Calculated properties

compound & case & method & remark & total ionization cross section at an incident electron energy of 10 eV [Å²] & total ionization cross section at an incident electron energy of 12 eV [Å²] & total ionization cross section at an incident electron energy of 15 eV [Å²] & total ionization cross section at an incident electron energy of 20 eV [Å²] & total ionization cross section at an incident electron energy of 30 eV [Å²] & total ionization cross section at an incident electron energy of 50 eV [Å²] \\
\hline
gaseous SiFCl2 & name: dichlorofluorosilyl radical & binary-encounter-Bethe (BEB) theory on Hartree-Fock orbitals with an ωB97M-V threshold & not checked against measurements & 0.0556 & 0.245 & 0.897 & 2.91 & 5.97 & 8.60 \\
gaseous Pd(acac) & name: (acetylacetonato)palladium & binary-encounter-Bethe (BEB) theory on Hartree-Fock orbitals with an ωB97M-V threshold & not checked against measurements; its ionization threshold is unsure; Hartree-Fock's electronic state may differ from DFT's & 0.381 & 1.01 & 2.60 & 6.46 & 12.5 & 17.9 \\
gaseous Pt(O2CH) & name: (formato)platinum & binary-encounter-Bethe (BEB) theory on Hartree-Fock orbitals with an ωB97M-V threshold & not checked against measurements; its ionization threshold is unsure; Hartree-Fock's electronic state may differ from DFT's & 0.0444 & 0.378 & 1.57 & 3.71 & 6.95 & 9.81 \\
gaseous SiHClBrI & name: bromochloroiodosilane & binary-encounter-Bethe (BEB) theory on Hartree-Fock orbitals with an ωB97M-V threshold & not checked against measurements & 0.00214 & 0.651 & 2.81 & 6.69 & 11.4 & 14.6 \\
gaseous BBr3(OMe2) & name: tribromo(dimethyl ether)boron & binary-encounter-Bethe (BEB) theory on Hartree-Fock orbitals with an ωB97M-V threshold & not checked against measurements & 0.0952 & 1.20 & 3.98 & 8.61 & 14.9 & 19.7 \\
gaseous MoCl5(SMe) & name: pentachloro(methanethiolato)molybdenum & binary-encounter-Bethe (BEB) theory on Hartree-Fock orbitals with an ωB97M-V threshold & not checked against measurements; its ionization threshold is unsure; Hartree-Fock's electronic state may differ from DFT's; spin-contaminated & 0.149 & 0.560 & 3.02 & 8.98 & 17.1 & 23.8 \\
gaseous TeH(SMe) & name: hydrido(methanethiolato)tellurium & binary-encounter-Bethe (BEB) theory on Hartree-Fock orbitals with an ωB97M-V threshold & not checked against measurements & 0.471 & 1.54 & 3.40 & 6.30 & 9.87 & 12.1 \\
gaseous Ti(iPr)(OMe)3 & name: isopropyltrimethoxotitanium & binary-encounter-Bethe (BEB) theory on Hartree-Fock orbitals with an ωB97M-V threshold & not checked against measurements; Hartree-Fock's electronic state may differ from DFT's & 0.316 & 0.663 & 2.54 & 7.29 & 15.1 & 22.1 \\
gaseous InH2Et & name: ethyldihydridoindium & binary-encounter-Bethe (BEB) theory on Hartree-Fock orbitals with an ωB97M-V threshold & not checked against measurements & 0.124 & 0.655 & 1.79 & 4.21 & 7.41 & 10.1 \\
gaseous IrCl2Br2 & name: dibromodichloroiridium & binary-encounter-Bethe (BEB) theory on Hartree-Fock orbitals with an ωB97M-V threshold & not checked against measurements; its ionization threshold is unsure; Hartree-Fock's electronic state may differ from DFT's; a ground state's spin is unsure & 0.0354 & 0.275 & 2.23 & 6.56 & 12.3 & 16.8 \\
gaseous Se(SiH3)Cl & name: chloro(silyl)selenium & binary-encounter-Bethe (BEB) theory on Hartree-Fock orbitals with an ωB97M-V threshold & not checked against measurements & 0.177 & 0.711 & 2.08 & 5.03 & 8.75 & 11.3 \\
gaseous AlMe2(CH2SiMe3) & name: dimethyl(trimethylsilylmethyl)aluminium & binary-encounter-Bethe (BEB) theory on Hartree-Fock orbitals with an ωB97M-V threshold & not checked against measurements & 0.169 & 0.800 & 2.86 & 8.65 & 16.5 & 22.6 \\